{"formula": "perovskite SrTiO3 with 3 Ba for Sr in 4 formula units", "case": "lowest arrangement found, stress-free, space group Pm, pseudocubic axes a ≤ b ≤ c, single domain at 0 K and fixed strain", "xc": "LDA", "remark": "the same calculation in r2SCAN+rVV10 missed its lab check; a lower form of the perovskite cell exists; functionals disagree over twofold along one direction; the cell is polar, so this may be a frozen ferroelectric's response; omits the quantum motion that keeps real SrTiO3 non-polar", "mean static dielectric constant ε0": 157, "static dielectric constant ε0 in the a direction": 227, "zero-frequency dielectric constant for E ∥ b": 122, "static relative permittivity along the c axis": 122}
{"formula": "otherwise clean InP(001)-2×4 with mixed dimers", "case": "reaction Cl* + H* → HCl(g) (recombinative desorption) at the two atoms of one dimer (In-Cl and P-H), 2.77 nm² cell", "xc": "r2SCAN+rVV10", "remark": "not checked against measurements", "energy change of reaction, final state = separated products [eV]": 1.59}
{"formula": "amorphous In-Ga-Zn-O (In:Ga:Zn = 1:3:2)", "case": "H atom (of a hydroxyl; nearest O at 0.969 and 2.21 Å; its O has Ga at 1.87 Å (which has 5 O)) at interstitial H (charge -1; as a hydroxyl; nearest metals Ga at 2.4 Å, Zn at 2.6 Å, In at 3.0 Å, Ga at 3.1 Å and Zn at 3.3 Å)", "xc": "LAK on r2SCAN geometries", "remark": "such values missed their lab check, which had only other elements; a learned potential made the glass; metals trap two of the electrons, and in HSE06 such forms are almost never as stable as charge +1; includes a lasting rearrangement of the glass", "²H quadrupole coupling constant C_Q [MHz]": 0.289, "electric-field-gradient (EFG) asymmetry η": 0.09}
{"formula": "gas-phase dissociation tmeda → CH3NCH2CH2N(CH3)2 + CH3", "case": "parent molecule: tetramethylethylenediamine", "xc": "ωB97M-V//ωB97X-D3(BJ)", "remark": "not checked against measurements", "D_0 [eV]": 3.26}